Simulation summary

According to r2SCAN+rVV10, the (10-13) GeSb2Br2 surface (space group P-3m1) has a surface energy of 0.3 J/m2.
According to r2SCAN+rVV10, the (100) Sr2BeSb2 surface (space group Pnma) has a surface energy of 0.7 J/m2.
According to r2SCAN+rVV10, the (10-17) KYS2 surface (space group R-3m) has a surface energy of 0.6 J/m2.
At the r2SCAN level, the (010) NaSr3SiS3 surface (space group Pban) shows a surface energy of 0.4 J/m2.
At the r2SCAN+rVV10 level, the (011) surface plane of radium nitrate (Ra(NO3)2) (space group P-1) shows a surface energy of 0.2 J/m2.
According to r2SCAN+rVV10, the (321) Tl2InGaTe4 surface (space group I-42m) has a surface energy of 0.4 J/m2.
At the PBEsol level, the (011) TaSn2 surface (space group Fddd) shows a surface energy of 1.3 J/m2.
According to r2SCAN+rVV10, the (100) LiBi3O3SIF surface (space group P21/m) (remark: perhaps lowered by a distortion) has a surface energy of 0.6 J/m2.